Simulation summary

- Hf2 Ru3 Sb2 (R3m, no. 160): DFT-r2SCAN (remark: signs depend on the cell's orientation) piezoelectric constant e15 0.22 C m⁻², piezoelectric constant e22 0.27 C m⁻², piezoelectric constant e31 -0.15 C m⁻², piezoelectric constant e33 0.02 C m⁻²
- Ni1 O6 Rh1 Te1 (P42nm, no. 102): r²SCAN+U formation energy per atom -1.15 eV/atom